orthorhombic Ni5RhCu2 (Immm, #71) by r²SCAN → number of 3d electrons per nickel atom in filled states 8.8, occupied Ni 3d band centre relative to EF -1.98 eV, number of 4d electrons per rhodium atom in filled states 8.4, occupied Rh 4d band centre relative to EF -3.11 eV, number of 3d electrons per copper atom in filled states 9.7, occupied Cu 3d band centre relative to EF -2.91 eV
triclinic Ag2NiV2Te6 (P-1, #2) by r2SCAN+rVV10 → formation enthalpy -0.24 eV/atom